DFT results

- bare Rh(111), surface Rh atom (bonded to 9 Rh, and to N of the adsorbate; 0.1 Å above the adsorbate-free surface's top heavy atom) beside intact adsorbed HNEtMe, coverage 1.01 per nm²: r²SCAN+rVV10 shortest bond length Rh-Rh 2.69 Å, longest bond length Rh-Rh 2.75 Å, bond length Rh-N (to the adsorbate) 2.16 Å